Formula & Space group & System & Method & Remark & Result \\
\hline
Ir & Fm-3m & cleavage on the (110) plane, cut between atomic planes 1.36 Å apart & r²SCAN+rVV10 on r²SCAN geometries & not checked against measurements; r2SCAN probably overstates the clean faces' magnetism & relaxed work of separation (both faces together, in the 1×1 cell) 7.24 J/m²; rigid work of separation (both faces together, unrelaxed) 7.69 J/m²; peak traction (in rigid separation, estimated at r2SCAN's peak opening) 43.4 GPa \\
HfO$_{2}$ & #29 & decohesion between adjacent (100) planes, polar orthorhombic structure, axes b < c < a, cut between atomic planes 0.17 Å apart, with O outermost on both sides, reconstructed in a cell of 7.13 × 7.13 Å & PBEsol on rescaled r²SCAN geometries & not checked against measurements; may depend on the slab's thickness; not fully relaxed & relaxed work of separation (both faces together, for the lowest structure found in r2SCAN) 3.24 J/m² \\
BAs & #216 & decohesion between adjacent (111) planes, cleavage between adjacent B and As planes spaced 2.07 Å apart & HSE06 on r²SCAN geometries & not checked against measurements; may depend on the slab's thickness & relaxed work of separation (both faces together, in the 1×1 cell) 4.39 J/m² \\
Mo & #229 & brittle cleavage along a (100) sheet of Cr solutes occupying Mo lattice sites, 2.52 Cr atoms/nm² (1 per 4 primitive surface cells), charge-neutral supercell, cleaved between atomic layers 1.58 Å apart & r²SCAN+rVV10 on r²SCAN geometries & not checked against measurements; r2SCAN probably overstates the clean faces' magnetism & relaxed work of separation (both faces together) 7.08 J/m² \\